Calculated properties

| crystal | system | functional | remark | log₁₀ of the reaction probability per gas-surface collision at 300 °C, without blocking by the layer |
|---|---|---|---|---|
| reaction Ru(acac)3* → Ru(CH3C(O)CHC(CH2)O)(acac)2* + H* on Ru(0001) precovered with 1.3 acac per nm² | 1.59 nm² cell, acac: acetylacetonate | harmonic transition-state theory on RPBE//rev-vdW-DF2 | any barrier to entering the layer is left out; may be too fast, as any rise to the separated fragments isn't counted | -31.3 |
| HCOOH* → HCOO* + H* on Mo(110) already carrying 2.7 × 10¹⁴ CH2CHCH2/cm² | 1.12 nm² cell | harmonic transition-state theory on optB88-vdW//rev-vdW-DF2 | the same calculation in rev-vdW-DF2 missed its lab check on clean surfaces' barriers; the barrier may be too high, as the path starts above the reactants' lowest state; any barrier to entering the layer is left out | 0.0 |